First-principles data

Task: estimate the r²SCAN result for an Al-on-Ga substitution (site 2 of 2) in tetragonal Ga2MnO4 (I-4, tetragonal) (1 in 10).
Answer: net spin magnetic moment per cell 25 Bohr magnetons and largest local magnetic moment (spin contribution) 4.248 Bohr magnetons

Task: estimate the r²SCAN result for a Sn-on-Bi substitution in rhombohedral BiLuBa2O6 (R-3, rhombohedral) (1 in 4).
Answer: net spin magnetic moment per cell 0.999 Bohr magnetons and largest local magnetic moment (spin contribution) 0.090 Bohr magnetons

Q: What does r2SCAN+rVV10 give for a Se-on-Cl substitution in a sheet of CoO8Cl2 (1 in 6)?
A: The net spin magnetic moment per cell is 10 Bohr magnetons and the largest local magnetic moment (spin contribution) is 2.756 Bohr magnetons.

Q: What does PBEsol give for a Na-on-Mg substitution in monoclinic MoMgF5 (C2/c, monoclinic) (1 in 4) (remark: not the ground state)?
A: The net spin magnetic moment per cell is 11 Bohr magnetons and the largest local magnetic moment (spin contribution) is 1.785 Bohr magnetons.

Task: estimate the PBEsol result for a Sb-on-Si substitution in orthorhombic Al2SiO5 (Pnnm, orthorhombic) (1 in 4).
Answer: net spin magnetic moment per cell 1 Bohr magnetons

Task: estimate the r2SCAN+rVV10 result for a Co-on-Cu substitution in orthorhombic ZrCuNaS3 (Cmcm, orthorhombic) (1 in 6).
Answer: net spin magnetic moment per cell 2 Bohr magnetons and largest local magnetic moment (spin contribution) 1.817 Bohr magnetons

Task: estimate the HLE17 result for the neutral B vacancy in monoclinic MgBa2B2S6 (C2/m, monoclinic) (33-atom cell).
Answer: net spin magnetic moment per cell 1.002 Bohr magnetons and largest local magnetic moment (spin contribution) 0.228 Bohr magnetons

Q: What does r2SCAN+rVV10 give for a Fe-on-Si substitution in orthorhombic CuSiO3 (Pmma, orthorhombic) (1 in 6) (remark: not the ground state)?
A: The net spin magnetic moment per cell is 10 Bohr magnetons and the largest local magnetic moment (spin contribution) is 3.802 Bohr magnetons.

Q: What does PBEsol give for a Cu-on-Mg substitution (site 1 of 3) in monoclinic Sc2Mg3SiO8 (Cm, monoclinic) (1 in 6)?
A: The net spin magnetic moment per cell is 1 Bohr magnetons and the largest local magnetic moment (spin contribution) is 0.597 Bohr magnetons.

Task: estimate the vdW-DF2 result for a Fe-on-Mn substitution (site 1 of 2) in triclinic MnZnSiO5 (P-1, triclinic) (1 in 4) (remark: not the ground state).
Answer: net spin magnetic moment per cell 13 Bohr magnetons and largest local magnetic moment (spin contribution) 3.055 Bohr magnetons

Q: What does rMS-RPBEl give for an Al-on-Ni substitution (6-fold site) in hexagonal Ni5Sc (P6/mmm, hexagonal) (10% Al) (remark: doubtful)?
A: The net spin magnetic moment per cell is 1.921 Bohr magnetons.

Q: What does rVV10 give for a S-on-Cl substitution in triclinic NbSe2ICl (P-1, triclinic) (1 in 6)?
A: The net spin magnetic moment per cell is 1 Bohr magnetons and the largest local magnetic moment (spin contribution) is 0.425 Bohr magnetons.